Simulation summary

## Pd_2 adsorbed on F-covered α-cristobalite SiO2(101) (4.9 F/nm²), lowest heaped or upright form
r²SCAN+rVV10 results
shortest intracluster Pd–Pd distance: 2.44 angstrom
min. distance to a surface oxygen atom: 2.46 angstrom
cluster net charge from Bader analysis: 0.08 e
cluster-projected net spin moment, Hirshfeld scheme: 1.8 μB
adhesion energy from a single-point free-cluster reference at the supported geometry (positive if bound): 0.66 eV